Computed values

| Formula | Symmetry | Case | Method | ¹³C Fermi contact term a [MHz] | Dipolar ¹³C hyperfine coupling constant T (A∥ = a_iso + 2T) [MHz] | net spin within the atom's Voronoi cell [electrons] |
|---|---|---|---|---|---|---|
| C | Fd-3m | vacancy of C, charge +1, spin 1/2, about C2v symmetry, nucleus: C with 4 C at 1.53 to 1.55 Å, 2.42 Å from the atom with the most spin, mean of 2 alike | PBEsol on HSE06 geometries | 21.7 | 3.76 | 0.028 |
| 4H-SiC | P6₃mc | C-C pair (Cᵢ–Cᵢ), 4H polytype, charge +1, spin 1/2, about Cs symmetry, nucleus: C with 2 C at 1.32 to 1.39 Å and 1 Si at 1.78 Å, part of the defect and with the most spin | PBEsol on HSE06 geometries | 3.59 | 21.8 | 0.174 |